DFT results

compound, space group, system, method, remark, result, experimental value
GaAl2N3, I-4m2, "(100) surface, 6.3 Å film", HISS, doubtful: it includes the strain energy of another functional's geometry, E_surf 2.37 J m-2, -
InGaNAs, Pmc21, "(110) surface, 6.6 Å film", DFT-r2SCAN, -, electron affinity 4.16 eV, -
ilmenite-type MgSiO3, -, "substitutional Ga on the Si site (GaSi), 1 out of 8", rVV10, -, calculated largest energy gap near the Fermi level 5.545 eV; calculated HOMO-LUMO gap 0.000 eV, "undoped MgSiO3 (enstatite, Pbca): band gap 8.8 eV (300 K, normal-incidence specular reflectance)"
alpha-NbPt3, -, "substitutional Pd on the Pt site (PdPt) (site 2 of 2), 1 out of 24", MACE-MPA-0 (machine-learned potential), -, substitution energy 0.25 eV, -
CoPtPdNi, "I-4m2, tetragonal", -, SOGGA, -, magnetic moment 0.81 μB per atom, -
Ba2LaRuO6, P-1, "Se substituting for O (site 3 of 3), 1 in 24", HISS, not the ground state, calculated largest energy gap near the Fermi level 2.688 eV; calculated HOMO-LUMO gap 2.688 eV; total spin magnetic moment of the cell 12 μB; largest single-site spin moment (m_max) 1.969 μB, -
FeCu8, "I4/mmm, tetragonal", "(001) surface, 7.1-Å-thick slab", DFT-PBEsol, not the ground state, calculated band gap 0.00 eV, -
Cu2InFeSe4, "I-42m, tetragonal", "(100) surface, 14.1-Å-thick slab", DFT-PBEsol, -, electronic DOS in a window of about ±0.2 eV centered on the Fermi energy 0.541 states/eV per atom; near-EF spin polarization -10.03 %; largest single-site spin moment (m_max) 3.121 μB, -
MgCdHgTe3, "Cm, monoclinic", "(010) surface, 9.2-Å-thick slab", DFT-PBEsol, -, electron affinity 3.90 eV, -
tetragonal ZnV2O4, -, "substitutional Cu on the Zn site (Cu_Zn), 1 out of 4", DFT-r2SCAN, not the ground state, substitution energy 1.49 eV, -
ordered Mg0.8Zn0.2In, "P-1, triclinic", "(001) surface, 13.5-Å-thick slab", DFT-PBEsol, doubtful, electronic DOS in a window of about ±0.2 eV centered on the Fermi energy 0.419 states/eV per atom, -
MgCuP, F-43m, "(110) surface, 4.1 Å film", DFT (LDA), doubtful: it includes the strain energy of another functional's geometry, E_surf 0.83 J m-2, -